Simulation summary

Task: estimate the r2SCAN-D4//ωB97X-D3(BJ) result for the gas-phase dissociative ionization e⁻ + PMe2(NCO) → PMe(NCO) + CH3⁺ + 2 e⁻ (remark: not checked against measurements).
Answer: thermochemical onset at 0 K 12.88 eV

Q: What does ωB97M-V//ωB97X-D3(BJ) give for dissociative ionization of gas-phase MoH₂F₃ by electron impact to give MoHF₃⁺ + H + 2e⁻ (remark: not checked against measurements)?
A: The thermochemical onset at 0 K is 11.28 eV.

Q: What does PBE0-D3(BJ)//ωB97X-D3(BJ) give for the gas-phase reaction e + IrOF₂ → IrF₂ + O⁺ + 2e (remark: not checked against measurements; includes a large, rough spin-orbit shift)?
A: The thermochemical onset at 0 K is 17.94 eV.

Task: estimate the B2GP-PLYP-D3(BJ)//ωB97X-D3(BJ) result for the gas-phase DEA channel Zr(OH)₄ + e⁻ → Zr(OH)₃ + OH⁻ (remark: not checked against measurements).
Answer: thermochemical onset at 0 K 3.66 eV

Q: What does B2GP-PLYP-D3(BJ)//ωB97X-D3(BJ) give for the gas-phase dissociative ionization e⁻ + Zn(allyl)2 → Zn(allyl)⁺ + allyl + 2 e⁻ (remark: not checked against measurements)?
A: The thermochemical onset at 0 K is 9.22 eV.

Q: What does ωB97M-V//ωB97X-D3(BJ) give for the gas-phase electron-impact dissociative ionization CF₃CH₂CF₃ + e⁻ → CF₃⁺ + CF₃CH₂ + 2e⁻ (parent molecule: 1,1,1,3,3,3-hexafluoropropane)?
A: The thermochemical onset at 0 K is 13.15 eV.

Q: What does r2SCAN-D4//ωB97X-D3(BJ) give for the gas-phase ion-pair formation e⁻ + Ge(OH)(acac) → Ge(OH)⁺ + acac⁻ + e⁻ (acac: acetylacetonato) (remark: not checked against measurements)?
A: The thermochemical onset at 0 K is 8.31 eV.

Task: estimate the ωB97M-V//ωB97X-D3(BJ) result for the gas-phase dissociative electron attachment e⁻ + iPr → CH3CH⁻ + CH3 (parent molecule: isopropyl radical) (remark: not checked against measurements).
Answer: thermochemical onset at 0 K 3.86 eV

Q: What does PBE0-D3(BJ)//ωB97X-D3(BJ) give for the gas-phase dissociative electron attachment e⁻ + AlFCl → AlCl⁻ + F (remark: not checked against measurements)?
A: The thermochemical onset at 0 K is 4.33 eV.

Task: estimate the r2SCAN-D4//ωB97X-D3(BJ) result for the gas-phase dissociative ionization e⁻ + InH3(CO) → InH3⁺ (as loosely held pieces) + CO + 2 e⁻ (remark: not checked against measurements).
Answer: thermochemical onset at 0 K 9.78 eV

Task: estimate the r2SCAN-D4//ωB97X-D3(BJ) result for the gas-phase ion-pair formation e⁻ + SiH2(py) → SiH(py)⁺ + H⁻ + e⁻ (py: pyridine) (remark: not checked against measurements).
Answer: thermochemical onset at 0 K 8.49 eV

Task: estimate the r2SCAN-D4//ωB97X-D3(BJ) result for the gas-phase dissociative electron attachment e⁻ + SiMe2(NH2)2 → SiMe2(NH2)⁻ + NH2 (remark: not checked against measurements).
Answer: thermochemical onset at 0 K 3.80 eV

Q: What does r2SCAN-D4//ωB97X-D3(BJ) give for the gas-phase reaction e + RhH₂F → RhH₂ + F⁺ + 2e (remark: not checked against measurements; a species has a lower, rearranged form)?
A: The thermochemical onset at 0 K is 21.33 eV.

Q: What does PBE0-D3(BJ)//ωB97X-D3(BJ) give for the gas-phase dissociative ionization e⁻ + GaMe2(NHtBu) → GaMe2 + NHtBu⁺ (rearranged) + 2 e⁻ (remark: not checked against measurements)?
A: The thermochemical onset at 0 K is 8.49 eV.

Q: What does ωB97M-V//ωB97X-D3(BJ) give for the gas-phase dissociative ionization e⁻ + YEtCl2 → YEtCl⁺ (rearranged) + Cl + 2 e⁻ (remark: not checked against measurements)?
A: The thermochemical onset at 0 K is 11.26 eV.

Task: estimate the CCSD(T)//ωB97X-D3(BJ) result for the gas-phase dissociative ionization e⁻ + Ta(NtBu)H → TaH + NtBu⁺ (rearranged) + 2 e⁻ (remark: not checked against measurements; a ground state's spin is unsure; lacks the spin-orbit correction).
Answer: thermochemical onset at 0 K 12.43 eV

Q: What does CCSD(T)//ωB97X-D3(BJ) give for the gas-phase dissociative ionization e⁻ + InMe2(NH3) → InMe2 + NH3⁺ + 2 e⁻ (remark: not checked against measurements)?
A: The thermochemical onset at 0 K is 10.65 eV.

Q: What does B2GP-PLYP-D3(BJ)//ωB97X-D3(BJ) give for the gas-phase dissociative electron attachment e⁻ + AlCp → Al + Cp⁻ (remark: not checked against measurements)?
A: The thermochemical onset at 0 K is 2.17 eV.

Q: What does CCSD(T)//ωB97X-D3(BJ) give for CoF⁻ formation through loss of neutral NH₂ in DEA to gaseous CoF(NH₂) (remark: not checked against measurements)?
A: The thermochemical onset at 0 K is 2.11 eV.

Q: What does CCSD(T)//ωB97X-D3(BJ) give for the gas-phase dissociative ionization e⁻ + SbMe2(SMe) → SbMe(SMe) + CH3⁺ + 2 e⁻ (remark: not checked against measurements)?
A: The thermochemical onset at 0 K is 12.21 eV.

Q: What does PBE0-D3(BJ)//ωB97X-D3(BJ) give for the gas-phase dissociative ionization e⁻ + Ir(MeCp)(C2H4) → Ir(MeCp)⁺ + C2H4 + 2 e⁻ (remark: not checked against measurements)?
A: The thermochemical onset at 0 K is 9.34 eV.

Task: estimate the ωB97M-V//ωB97X-D3(BJ) result for the gas-phase electron-impact dissociative ionization IrCl(CO)₃ + e⁻ → CO⁺ + IrCl(CO)₂ + 2e⁻ (remark: not checked against measurements).
Answer: thermochemical onset at 0 K 15.68 eV

Task: estimate the PBE0-D3(BJ)//ωB97X-D3(BJ) result for the gas-phase dissociative ionization e⁻ + LaCl2(OiPr) → LaCl2 + OiPr⁺ (rearranged) + 2 e⁻ (remark: not checked against measurements).
Answer: thermochemical onset at 0 K 10.51 eV

Task: estimate the ωB97M-V//ωB97X-D3(BJ) result for the gas-phase DEA channel MoCl₂(OH) + e⁻ → MoCl₂ + OH⁻ (remark: not checked against measurements).
Answer: thermochemical onset at 0 K 2.55 eV